amorphous In-Ga mixed oxide with a molar In-to-Ga ratio of 2:1, O atom (bonded to 1 In and 3 Ga; to 1 In and 2 Ga without the defect; 3.77 Å from the defect) at an O vacancy (charge +2; the missing O was bonded to 2 In and 2 Ga; nearest metals In at 1.8 Å, Ga at 2.1 Å, In at 2.2 Å, Ga at 2.6 Å and Ga at 3.4 Å); DFT-r2SCAN (remark: such values missed their lab check; a learned potential made the glass; includes a lasting rearrangement of the glass); C_Q (e²qQ/h) of ¹⁷O: 2.87 MHz; ηQ: 0.60
amorphous Ga-Zn oxide (Ga:Zn = 1:2), O atom (bonded to 2 Ga and 1 Zn at 1.84 to 1.94 Å), defect-free, quenched sample 4; HSE06 on r2SCAN geometries (remark: such values missed their lab check; a learned potential made the glass); C_Q (e²qQ/h) of ¹⁷O: 5.77 MHz
amorphous In-Zn mixed oxide with a molar In-to-Zn ratio of 1:3, O atom (bonded to 1 In and 3 Zn; 3.03 Å from the defect) at interstitial H (charge -1; as H on metal; nearest metals Zn at 1.6 Å, Zn at 2.4 Å, Zn at 2.4 Å, Zn at 2.7 Å and Zn at 3.2 Å); LAK on r2SCAN geometries (remark: such values missed their lab check; a learned potential made the glass; usually not the lowest form at this charge; includes a lasting rearrangement of the glass); C_Q (e²qQ/h) of ¹⁷O: 1.35 MHz
amorphous In-Zn mixed oxide with a molar In-to-Zn ratio of 1:1, O atom (bonded to 2 In and 2 Zn; 3.80 Å from the defect) at interstitial H (charge -1; as H on metal; nearest metals In at 1.9 Å, Zn at 2.0 Å, In at 2.2 Å, In at 3.0 Å and In at 3.4 Å); LAK on r2SCAN geometries (remark: such values missed their lab check; a learned potential made the glass; usually not the lowest form at this charge; includes a lasting rearrangement of the glass); C_Q (e²qQ/h) of ¹⁷O: -2.04 MHz
In-Ga-Zn oxide (amorphous, 2:3:1 metal atomic ratio), O atom (bonded to 2 In and 2 Ga; 3.45 Å from the defect) at interstitial H (charge +1; as a hydroxyl; nearest metals Ga at 2.5 Å, In at 2.6 Å, Ga at 2.7 Å, In at 2.9 Å and Ga at 2.9 Å); LAK on r2SCAN geometries (remark: such values missed their lab check; a learned potential made the glass); C_Q (e²qQ/h) of ¹⁷O: 2.25 MHz
In-Ga-Zn oxide (amorphous, 3:2:1 metal atomic ratio), O atom (bonded to 2 In and 2 Zn; 2.94 Å from the defect) at interstitial H (charge -1; as H on metal; nearest metals Ga at 1.6 Å, In at 2.3 Å, Zn at 2.7 Å, In at 2.8 Å and In at 3.3 Å); HSE06 on r2SCAN geometries (remark: such values missed their lab check; a learned potential made the glass; usually not the lowest form at this charge; the sign means little, as η is near 1); C_Q (e²qQ/h) of ¹⁷O: 3.10 MHz
amorphous In-Ga mixed oxide with a molar In-to-Ga ratio of 1:5, O atom (bonded to 3 Ga at 1.81 to 1.94 Å) (the lower in coupling of 2 such), defect-free, quenched sample 3; HSE06 on r2SCAN geometries (remark: such values missed their lab check; a learned potential made the glass); C_Q (e²qQ/h) of ¹⁷O: 4.32 MHz
In-Ga-Zn oxide (amorphous, 10:1:1 metal atomic ratio), O atom (bonded to 3 In and 1 Ga; 3.28 Å from the defect) at an O vacancy (charge +2; the missing O was bonded to 2 In and 1 Zn; nearest metals Zn at 2.2 Å, In at 2.3 Å, In at 2.9 Å, Ga at 3.0 Å and In at 3.6 Å); HSE06 on r2SCAN geometries (remark: such values missed their lab check; a learned potential made the glass); C_Q (e²qQ/h) of ¹⁷O: 2.71 MHz
amorphous Ga-Zn oxide (Ga:Zn = 5:1), O atom (bonded to 4 Ga; 2.93 Å from the defect) at an O vacancy holding two H (charge +2; as one H on metal and a hydroxyl; the missing O was bonded to 3 Ga; nearest metals Ga at 1.9 Å, Ga at 2.0 Å, Ga at 2.1 Å, Zn at 3.0 Å and Ga at 3.1 Å); HSE06 on r2SCAN geometries (remark: such values missed their lab check; a learned potential made the glass); C_Q (e²qQ/h) of ¹⁷O: 3.17 MHz
amorphous Ga-Zn oxide (Ga:Zn = 1:5), O atom (bonded to 4 Zn at 1.87 to 2.12 Å), defect-free, quenched sample 6; HSE06 on r2SCAN geometries (remark: such values missed their lab check; a learned potential made the glass); C_Q (e²qQ/h) of ¹⁷O: 2.53 MHz
amorphous Ga-Zn mixed oxide with a molar Ga-to-Zn ratio of 1:1, O atom (bonded to 1 Ga and 3 Zn at 1.87 to 2.11 Å), defect-free, quenched sample 7; HSE06 on r2SCAN geometries (remark: such values missed their lab check; a learned potential made the glass); C_Q (e²qQ/h) of ¹⁷O: 2.44 MHz
In-Ga-Zn oxide (amorphous, 4:2:3 metal atomic ratio), O atom (bonded to 2 In and 1 Zn; 2.72 Å from the defect) at an O vacancy holding one H (charge -1; as H on metal; the missing O was bonded to 3 In and 1 Zn; nearest metals In at 2.0 Å, In at 2.0 Å, Zn at 2.3 Å, In at 2.7 Å and Zn at 3.2 Å); LAK on r2SCAN geometries (remark: such values missed their lab check; a learned potential made the glass; it may ionize in a larger cell; metals trap two of the electrons, and in HSE06 such forms are almost never as stable as charge +1); C_Q (e²qQ/h) of ¹⁷O: 4.69 MHz